Calculated properties

Task: estimate the PET-OMAD-S+D3(BJ) (machine-learned potential) result for NbSCl$_{2}$ (No. 5) (remark: without LO-TO splitting).
Answer: highest-frequency Γ mode without LO–TO splitting 420 cm^-1

Q: What does MACE-MPA-0 (machine-learned potential) give for BaSrIn$_{4}$O$_{8}$ (No. 1) (remark: without LO-TO splitting)?
A: The highest-frequency Γ mode without LO–TO splitting is 570 cm^-1.